DFT results

Calculations on SbGa3P3As in R3m, #160 with PET-OMat-S (machine-learned potential) (remark: without LO-TO splitting) yield a maximum zone-center phonon frequency (no LO-TO splitting) of 346 cm^-1.
Calculations on CSe in Pnma, #62 with HSE06+D3 yield a mass density of 2.294 g/cm^3, a mean nearest-neighbour distance of 1.659 Å, a unit-cell parameter b of 7.009 Å and an avg. 1NN shell distance (Se site) of 1.659 Å.
With HSE12, we obtain for Ti2V3Ni in R-3m, #166 a D(E) averaged from about 0.2 eV below to about 0.2 eV above EF of 0.532 states/eV per atom.
With r2SCAN meta-GGA, we obtain for nickel phosphorus triselenide (NiPSe3) in C2/m, #12 (ε_biax = +3.6% in the (001) plane, all other strains zero) (remark: not the ground state) a largest single-site spin moment (m_max) of 1.395 μB.
With PET-OMat-S (machine-learned potential), we obtain for Co6ZnGaPb4 in P6/mmm, #191 an elastic tensor component C44 of 41.64 GPa and an isotropic Poisson ratio (VRH) of 0.419.
With vdW-DF3-opt2, we obtain for CaIn4Bi2 in C2/m a heat of formation of -0.22 eV/atom.
Calculations on Ca2In in I4/mmm, #139 with DFT (PBEsol) yield a D(E) averaged from about 0.2 eV below to about 0.2 eV above EF of 0.670 states/eV per atom, an avg. Fermi velocity vF of 5.540 10⁵ m/s, a Drude plasma energy ħω_p averaged over directions of 4.623 eV, a ħω_p,ab of 4.540 eV, a c-axis Drude plasma frequency of 4.784 eV and a direction-averaged ρλ of 15.42 10⁻¹⁶ Ω m².
With DFT (PBEsol), we obtain for Sr2Cu in I4/mcm, #140 an elastic tensor component C33 of 38.79 GPa, an elastic tensor component C44 of 7.50 GPa, a Drude plasma energy ħω_p averaged over directions of 3.385 eV, a ħω_p,ab of 3.359 eV, a c-axis Drude plasma frequency of 3.434 eV and a direction-averaged ρλ of 19.02 10⁻¹⁶ Ω m².
With HSE06 hybrid DFT, we obtain for Sr2AgAuO4 in C2/m (+0.5% biaxial strain in the (100) plane) an a-axis length of 7.020 Å, a unit-cell parameter b of 9.902 Å, a unit cell dimension c of 3.627 Å, a mass density of 7.168 g/cm^3, a mean nearest-neighbour distance of 2.148 Å and a minimum distance from Sr to its nearest neighbors of 2.549 Å.
With DFT (PBEsol), we obtain for LaCr2Ge2C in P4/mmm, #123 an average volume per atom of 14.8 Å3/atom.
With r2SCAN meta-GGA, we obtain for TaTiWMo in F-43m, #216 a heat of formation of -0.05 eV/atom.
With mBEEF, we obtain for ordered In0.8Ga0.2Sb in Imm2, #44 (remark: doubtful: it includes the strain energy of another functional's geometry) a heat of formation of -0.19 eV/atom.